DFT results

tetragonal (P42/nmc) HfO$_2$ co-doped with Al on 3.12% and Y on 3.12% of the cation sites, with compensating vacancies on 1.56% of the O sites, stress-free, one quasi-random Hf30AlYO63 cell | r²SCAN+rVV10 (remark: the tetragonal cell is distorted, and is tetragonal only on average) | mean BEC of Al: 2.96 e | mean BEC of Hf: 5.18 e | mean BEC of Y: 3.97 e | mean BEC of O: -2.58 e